Simulation summary

HSE06 on r2SCAN geometries predicts that a Ga atom (bonded to 4 O at 1.82 to 1.91 Å) (the lower in coupling of 2 such) in amorphous indium gallium oxide with an atomic In:Ga ratio of 1:2 (melt-quench model no. 3, without defects) (remark: such values missed their lab check; a learned potential made the glass) has a quadrupole coupling C_Q of ⁷¹Ga of -15.0 MHz.